DFT results

formula  space group  system  theory  remark  result
single adatom of Cu on a one-layer-thick WSe2 sheet  -  not reacted with the substrate  rev-vdW-DF2  the same calculation in r2SCAN+rVV10 missed its lab check  binding energy relative to the free atom (positive = bound) 1.01 eV
clean Si0.5Ge0.5(001)-2×1  -  band of the rock of GeH3 bonded to Si (mixed with the motion of the slab's own bonds; 2 modes per cell) at the reacting site after the step GeH4(g) → GeH3* + H* (at the two atoms of one dimer (bare Si and bare Si)), in-plane cell area of 2.5 nm²  r2SCAN+rVV10  the product may have lower forms  assigned motion's contribution to the vibrational band 69 %
a-Si3N4 with 4.3 NH2/nm² and 4.3 NH/nm²  -  F atom (bonded to Hf; accepting an H bond from N; F-Hf 1.95 Å) of intact adsorbed HfF4, areal coverage of 0.86 per square nanometer  r2SCAN ΔSCF on r2SCAN+rVV10 geometries  not checked against measurements; one small patch, and a learned potential made the glass; the surface is metastable, as it has a lower form  ΔBE(F 1s) vs. F bonded to Hf in HfF4(g) -3.56 eV; initial-state contribution to the fluorine 1s chemical shift from fluorine bonded to hafnium in HfF4 vapour -2.16 eV; screening contribution to the F 1s binding energy shift with respect to F bound to Hf in gaseous HfF4 -1.40 eV
bare Mo(110) versus amorphous Si3N4 with 4.3 NH2 and 4.3 NH per nm²  -  initial uptake of bis(acetylacetonato)dioxomolybdenum after the inhibitor acetic acid (100 Pa; a full layer wherever it stays), partial pressure of the precursor: 10 Pa  transition-state theory on optB88-vdW//r2SCAN+rVV10 (no better than guessing on published processes)  r2SCAN+rVV10 missed its lab check on sticking probabilities; first steps on ideal surfaces, not a film's selectivity; one patch of a glass that a learned potential made; the slab has a lower form; this approach missed its lab check on selectivity; uptake on Si3N4 is rough  log10 of the uptake rate ratio of Mo(110) to Si3N4 at 150 °C 16.9
ordered Hf0.5Zr0.5O2  Pc, monoclinic  Al_Zr–H_i center, polar o-phase, Hf/Zr on alternating (001) planes, q = 0, defect point group C1  HSE06 at r2SCAN's lattice  further local modes may be missing  length of the defect's H-O bond 0.973 Å; H···O distance from the defect H atom to the nearest acceptor it points toward 1.857 Å
attack of two HF molecules in water that cleaves the Si–O bond of Si(OH)2F-OSi(OH)3 (a molecular model of SiO2)  -  extra explicit H2O: 3, etchant: 1 mol/L, preassociated, mechanism: associative, path: alternative to lowest found  ωB97M-V/SMD//B3LYP-D4  this method missed its lab check  maximum Gibbs energy rise from the reactants or any minimum to a later transition state at 25 °C 46.8 kJ/mol
Mo  Im-3m, cubic  silver diffusing by the vacancy mechanism, substituting for Mo, as a complex with a vacant Mo site  PBEsol on r2SCAN geometries  the same calculation in r2SCAN missed its lab check on differences between solutes  activation energy of diffusion with equilibrium vacancies 3.73 eV; diffusion activation energy at constant vacancy concentration 0.75 eV
SiO2 on a Si(110) substrate  -  Si dangling bond (backed by three Si, a centre of the Pb family) near the interface, 0.7 Å into the Si from interface 2, total charge 0, reaction: Si• + H2 → Si-H + H  r2SCAN + transition-state theory with a kT/h prefactor  one path at one site in one model; the released atom ends up bonded, not free; the same calculation in HSE06 missed its lab check  log10 of the ZPE-corrected forward rate constant in s⁻¹ at 125 °C 2.1; log10 of the ZPE-corrected forward rate constant in s⁻¹ at 400 °C 6.7; log10 of the reverse-reaction rate per second with zero-point vibrational energy correction, 125 °C 6.5; log10 of the reverse-reaction rate per second with zero-point vibrational energy correction, 400 °C 9.4
C2H6* dissociation to 2 CH3* on CsCl-type RuSi(110) with Ru/Si termination  -  -  optB88-vdW//rev-vdW-DF2  the same calculation in rev-vdW-DF2 missed its lab check  activation energy from the adsorbed reactant 2.65 eV; transition-state energy referenced to the vapour-phase reactant 2.36 eV
gas-phase oxidative insertion of Ir(cod)(acac) into SiH4 to form IrH(SiH3)(cod)(acac)  -  acac: acetylacetonate, cod: 1,5-cyclooctadiene  transition-state theory with Eckart tunneling on PW6B95-D3(BJ)//ωB97X-D3(BJ)  the same calculation in ωB97M-V missed its lab check on rates; may be far slower at low pressure  log10 of the high-pressure-limit rate constant (cm³ molecule⁻¹ s⁻¹) at 100 °C -18.0; log10 of the high-pressure-limit rate constant (cm³ molecule⁻¹ s⁻¹) at 200 °C -17.1; log10 of the high-pressure-limit rate constant (cm³ molecule⁻¹ s⁻¹) at 300 °C -16.5; log10 of the high-pressure-limit rate constant (cm³ molecule⁻¹ s⁻¹) at 400 °C -16.0
O_i in a supercell of m-HfO2(010) between TiN(001) electrode slabs with an added 3.7 O per nm²  -  located in the electrode at a distance of 2.3 Å from interface #1, areal concentration 9.4×10¹³ cm⁻²  DFT-HSE06  one site in one model; the defect moves or rebonds away from this site; not checked against measurements  defect formation energy for electrons exchanged with the electrode Fermi level, with respect to O2 molecules 1.03 eV
amorphous HfO2 with no terminating surface groups  -  butanethiol adsorbed, A = 1.19 nm² per cell  r2SCAN+rVV10  one patch of a glass that a learned potential made  molecular adsorption energy (negative if bound) -1.70 eV
breakdown of AlH(CH3)Br already adsorbed on Al/Sc-terminated Al3Sc(111) into AlHBr* and CH3*  -  -  r2SCAN+rVV10//rev-vdW-DF2  this method puts whole depositions too far uphill  ΔrE for separately adsorbed species 0.14 eV
InGaZnO4 (amorphous, quench rate = 3 K/ps)  -  H atom (neighbours Zn at 1.72 Å (which has 4 O), In at 1.96 Å (5 O); nearest O at 2.58 and 2.58 Å) at an O vacancy holding one H (charge +1; as H on metal; the missing O was bonded to 2 Ga and 1 Zn; nearest metals Ga at 1.8 Å, Ga at 2.0 Å, Zn at 2.7 Å, Zn at 2.9 Å and Zn at 3.2 Å)  HSE06 on r2SCAN geometries  such values missed their lab check, which had only other elements; a learned potential made the glass  quadrupolar coupling C_Q(²H) 0.037 MHz; asymmetry ηQ of the quadrupole coupling tensor 0.62
homogeneous gas reaction in which WF6 and AlH(CH3)2 swap ligands to yield WHF5 and Al(CH3)2F  -  -  PBE0-D3(BJ)//ωB97X-D3(BJ)  not checked against measurements  ΔHr(T = 298 K) -21.7 kJ/mol
Si dangling bond with two Ge back bonds and one O back bond near the interface between a HfO2/SiO2 stack and Si0.75Ge0.25(001) strained to the Si lattice constant  -  0.4 Å into the Si0.75Ge0.25 from interface 4, the lower (001) face of Si0.75Ge0.25 against SiO2, total charge 0, reaction: Si-F + H2O → Si-OH + HF  r2SCAN+rVV10 + transition-state theory with a kT/h prefactor  one path at one site in one model; not checked against measurements  log10 of the ZPE-corrected forward rate constant in s⁻¹ at 125 °C -17.1; log10 of the ZPE-corrected forward rate constant in s⁻¹ at 400 °C -4.6; log10 of the reverse-reaction rate per second with zero-point vibrational energy correction, 125 °C 8.9; log10 of the reverse-reaction rate per second with zero-point vibrational energy correction, 400 °C 10.8